Simulation summary

[CCSD(T)//ωB97X-D3(BJ)] the gas-phase abstraction SnCl4 + H → SnCl3 + HCl: enthalpy change of the reaction at 298 K = -75.4 kJ mol⁻¹
[LAK + Boltzmann transport with a constant mean free path] YNiIn2 (Cmcm), relaxed using the r2SCAN functional, a the shortest axis and b the longest (remark: the same calculation in r2SCAN missed its lab check): low-field ordinary Hall constant at 295 K for a field applied along the a direction (positive if hole-like) = 1.60 ×10⁻¹⁰ m³/C, low-field ordinary Hall constant at 295 K for a field applied along the b direction (positive if hole-like) = 5.23 ×10⁻¹⁰ m³/C, ordinary Hall coefficient R0 in the low-field limit (T = 295 K, H ∥ c, negative for electrons) = 3.15 ×10⁻¹⁰ m³/C, ordinary Hall coefficient R0 in the weak-field limit at 295 K, averaged over directions (negative for electron-like carriers) = 3.33 ×10⁻¹⁰ m³/C
[LAK ΔSCF on r2SCAN geometries] low-density amorphous structure of InGaZnO4 at 5.24 grams per cubic centimetre, O atom (neighbours Ga at 1.77 Å (which has 4 O), Zn at 1.96 Å (4 O), Zn at 1.99 Å (4 O); 3.01 Å from the defect) at an O vacancy holding one H (charge -1; as H on metal; the missing O was bonded to 2 Ga and 1 Zn; nearest metals Ga at 1.8 Å, Zn at 2.0 Å, Ga at 2.8 Å, Zn at 3.1 Å and Zn at 3.6 Å) (remark: not checked against measurements; a learned potential made the glass; it may ionize in a larger cell; metals trap two of the electrons, and in HSE06 such forms are almost never as stable as charge +1; without the cell's charged background, about 0.2 eV higher per unit of positive charge): O 1s core-level binding energy shift relative to the O average in the defect-free film = -0.06 eV
[HSE06] sinoite (Si2N2O), Vac_N-Al_Si associate, charge +1, spin 1/2, about C1 symmetry, nucleus: O with 2 Si at 1.59 to 1.67 Å, 3.65 Å from the atom with the most spin (remark: this charge is never the stable one; not fully relaxed): Np↑ − Np↓ in the atom's PAW sphere = 0.021 electrons
[HSE06 on r2SCAN+rVV10 geometries] Ga in place of Zn at the 180° domain wall on (21-30) in wurtzite ZnO, an IDB* with a kink every 2½ cells, whose step moves those kinks, charge +1, one defect per 89 Å² of wall (remark: not checked against measurements): ΔE‡ for motion of the undefected domain wall, same area of wall = 0.486 eV
[a collision-limit estimate on ωB97M-V//PBE0-D3(BJ)] the gas-phase reaction TaMe2 → TaMe + Me (remark: not checked against measurements; a ground state's spin is unsure): upper-limit estimate of log10(k∞ / s⁻¹) at T = 200 °C = -15.7, upper-limit estimate of log10(k∞ / s⁻¹) at T = 300 °C = -10.1, upper-limit estimate of log10(k∞ / s⁻¹) at T = 400 °C = -6.1
[r2SCAN-D4//ωB97X-D3(BJ)] gas-phase dissociation GeMe3(tBu) → GeMe2(tBu) + CH3 (remark: not checked against measurements): BDE at 0 K = 3.15 eV
[rev-vdW-DF2//r2SCAN+rVV10] bare Cu(111), etch step CCl4(g) → CCl3 (on 3 Cu) + Cl (on 3 Cu), where the CCl3 is held only through its Cl, with no bond from its C to the surface (CCl4 breaking its C-Cl bond), 0.88 nm² cell (remark: not checked against measurements): ΔE‡ relative to the adsorbed state = 0.09 eV, energy of the TS referenced to the separated reactants = -0.26 eV, highest overall barrier between any state and a later state on the energy profile = 0.09 eV